Computed values

rev-vdW-DF2 gives Al6Se5S (space group P3m1, No. 156) an effective mass of electrons of 0.47 m₀.
GGA-PBEsol predicts that LuMoO4 (space group C2/c) has a near-Fermi-level density of states (DOS, window half-width ≈ 0.4 eV) of 0.318 states/eV per atom, a spin polarisation of the electronic states near the Fermi level of 67.87 % and a largest on-site spin moment of 0.755 Bohr magnetons.
GGA-PBEsol gives PbO2 (space group Fm-3m) a near-Fermi-level density of states (DOS, window half-width ≈ 0.2 eV) of 0.288 states/eV per atom and an average electron speed at the Fermi level of 2.151 10⁵ m/s.
vdW-DF-cx predicts that YCoGa5 (space group P4/mmm, No. 123) has a near-Fermi-level density of states (DOS, window half-width ≈ 0.2 eV) of 0.274 states/eV per atom.